compound; symmetry; case; functional; result
orthorhombic F3Mg2NbO2; Pmn21; temperature: 300; DFT-r2SCAN; "maximum directional lattice thermal conductivity at room temperature from the Boltzmann transport equation with r2SCAN 24.66 W/m·K; average lattice thermal conductivity κL at room temperature without isotope scattering (Boltzmann transport equation, r2SCAN) 14.82 W/m·K; four-phonon contribution to the total scattering rate of heat-carrying phonons at room temperature (BTE, r2SCAN) 5.6 %; Λ at κ_cum/κL = 0.5 (r2SCAN phonon BTE, 300 K) 23.0 nm; r2SCAN-BTE κl ∥ a at room temperature 24.66 W/m·K; lattice thermal cond. κ_latt ∥ b (T = 300 K, r2SCAN, Boltzmann eq.) 4.10 W/m·K"
monoclinic As2I12Mg3; P2/m; -; r2SCAN with independent particles and HSE06's gap, where absorption reaches 1 per μm; absorption onset (α = 1 μm⁻¹) 2.96 eV